Calculated properties

crystal  symmetry  system  theory  remark  ²⁷Al isotropic hyperfine coupling constant [MHz]  b(²⁷Al) = (A∥ − A_iso)/2 [MHz]
wurtzite AlN  P63mc  Ge on Al's site next to Ti on Al's site, charge +1, spin 1/2, about Cs symmetry, nucleus: Al with 4 N at 1.85 to 1.94 Å, 3.19 Å from the atom with the most spin, mean of 2 alike  r2SCAN on HSE06 geometries  the isotropic part lacks core polarization  5.98  0.60